formula; case; method; remark; isotropic component of the aluminum-27 hyperfine interaction [MHz]; ²⁷Al dipolar hyperfine coupling b (A∥ = a_iso + 2b) [MHz]
wurtzite AlN; (Hf_Al + V_N) complex, charge 0, spin 1, about Cs symmetry, nucleus: Al with 4 N at 1.87 to 1.90 Å, 5.31 Å from the atom with the most spin, mean of 2 alike; DD-PBE0 on HSE06 geometries; the isotropic part lacks core polarization; 10.7; 0.90
θ-Al2O3; (Ga_Al + V_Al) complex, charge -2, spin 1/2, on the Al site with 4 O at a mean 1.77 Å and the Al site with 4 O at a mean 1.77 Å, about C1 symmetry, nucleus: Al with 6 O at 1.84 to 1.97 Å, part of the defect, 3.54 Å from the atom with the most spin; r2SCAN on HSE06 geometries; the isotropic part lacks core polarization; -0.76; 0.43